| crystal | space group | system | functional | remark | result |
|---|---|---|---|---|---|
| formation of SeH(GeH₃) and GeH₂Br(OH) from HBr and Se(GeH₃)(GeH₂OH) in aqueous solution | - | undissociated molecules at 1 mol/L in pure water, no explicit solvent | DLPNO-CCSD(T)/CBS//B3LYP-D4 plus ωB97M-V/SMD solvation | checked against only a few measurements | Gibbs energy of reaction at 25 °C -27.3 kJ/mol |
| anatase TiO2 | I41/amd | Cu on Ti's site, net spin 4 μB at charge +1 and 3 μB at charge 0 | HISS + one-dimensional multiphonon theory with HSE06 coupling | the same atoms are lower as another defect; a real capture probably passes through an excited state; the host also self-traps holes; such values missed their lab check badly, and real capture can be far faster | direct multiphonon capture cross-section at 300 K (hole capture at charge 0) 8.5e-15 cm² |
| Si | - | Ga_Si-Coᵢ, charge 0, spin 1, about C3v symmetry, nucleus: Co with 1 Ga at 2.43 Å and 9 Si at 2.45 to 2.76 Å, part of the defect and with the most spin | DD-PBE0 on HSE06 geometries | transition-metal guests' couplings missed their lab check; the orbital term is left out, and may be large | isotropic ⁵⁹Co hyperfine coupling a -114 MHz; axial ⁵⁹Co hyperfine coupling b (A∥ = a + 2b) 11.5 MHz |
| Ru | P63/mmc | in tension along [2-1-13], other stresses relaxed | GGA-PBEsol | past the first instability in r2SCAN | true tensile stress (at 7.5% tensile strain) 29.6 GPa; true tensile stress (at 10% tensile strain) 33.2 GPa; true tensile stress (at 11.3% tensile strain) 33.5 GPa; true tensile stress (at 12.5% tensile strain) 33.3 GPa; true tensile stress (at 13.1% tensile strain) 32.5 GPa; true tensile stress (at 13.8% tensile strain) 31.2 GPa |
| GaAs(110) + 13.3 F/nm² (adsorbed on the bare surface) | - | removal of one surface atom as GaF(g), 1.35 nm² cell | rev-vdW-DF2//r2SCAN+rVV10 | not checked against measurements; a rebuilt layer, which a real surface needn't reach; an upper bound | removal energy (at the easiest site found, with any ligands taken from the surface) 3.53 eV |
| erbium-doped ZrO₂ in the polar Pca2_1 phase, Er on 6.25% of cation sites with compensating V_O on 1.56% of O sites | - | clamped to the polar phase's (001) plane at -2% biaxial strain, in its own lowest orientation, one quasi-random Zr30Er2O63 cell | HSE06 on r2SCAN+rVV10 geometries | not checked against measurements | energy relative to the polar Pca21 film -22.2 meV per formula unit |
| α-cristobalite SiO₂(101) slab bearing 4.9 single silanols (≡Si-OH) per square nanometer of surface | - | band of the bend of OH bonded to Hf (one mode per cell) at the reacting site before the step Hf-O-H* + SiMe3(NMe2) → Hf-O-SiMe3* + HNMe2 (earlier: HfCl4 binds at O-H and loses Cl as HCl, then H2O replaces the grafted group's Cl with OH, releasing HCl (three times)), 1.6 nm² cell | GGA-PBEsol | not checked against measurements; less sure, as it couples to atoms that were held | infrared intensity (per cell, field normal to the surface) 12 km/mol |
| a-In–Ga–Zn–O with cation ratio In:Ga:Zn = 2:1:1 | - | O atom (bonded to 3 In and 1 Ga; 3.56 Å from the defect) at an O vacancy with one H 2.6 Å away (charge -1; as H on metal; the missing O was bonded to 2 In and 2 Zn; the metals nearest to the vacant site are Zn at 1.6 Å, In at 1.9 Å, In at 2.1 Å, Zn at 2.5 Å and Zn at 3.5 Å) | HSE06 on r2SCAN geometries | such values missed their lab check; a learned potential made the glass; metals trap two of the electrons, and in HSE06 such forms are almost never as stable as charge +1 | quadrupole coupling C_Q of ¹⁷O 3.22 MHz |
| iron cluster (n = 5) on a monolayer MoTe₂ support | - | lowest form found, unreacted with the surface | r2SCAN+rVV10 | this method missed its lab check | energy per atom relative to the bulk metal 2.18 eV; binding energy per atom against free atoms (positive if bound) 2.70 eV |
| α-phase Ga₂O₃ (R-3c) where Hf occupies 1.56% of the Ga sites, dopant density 6.5 × 10²⁰ cm⁻³ | - | periodic array of neutral dopants, at the undoped r2SCAN lattice | r²SCAN | not checked against measurements | mean linear lattice strain if the cell were freed 0.290 %; lattice strain along c if the cell were freed 0.286 %; lattice strain perpendicular to c if the cell were freed 0.291 %; linear lattice strain per dopant density 4.47 Å³; calculated change in the band gap from the dopants' lattice strain alone -0.097 eV |
| bare wurtzite ZnO(10-10) | - | Al atom (in C4H10AlO; bonded to O and C, and to 2 O of the surface) of the adsorbed product of the step AlMe2(OiPr) → AlMe(OiPr)* + Me*, coverage 0.75 per nm² | r2SCAN ΔSCF on r2SCAN+rVV10 geometries | its lab check passed, but had no case like this; its calibration, in a metal, may not carry over; the product may have lower forms | core-level Al 2p3/2 binding energy (from the vacuum level of the adsorbate-free surface, calibrated to one measured line) 78.92 eV |
| β-Ga2O3 | C2/m | Fe on Ga's site next to Mg on Ga's site, charge 0, spin 2, on the Ga site with 6 O at a mean 2.00 Å and the Ga site with 6 O at a mean 2.00 Å, about C1 symmetry, nucleus: Mg with 6 O at 1.99 to 2.16 Å, part of the defect, 3.05 Å from the atom with the most spin | PBEsol on HSE06 geometries | - | quadrupole coupling eQVzz/h of ²⁵Mg 6.96 MHz; net spin on the atom (in its Voronoi cell) 0.006 electrons |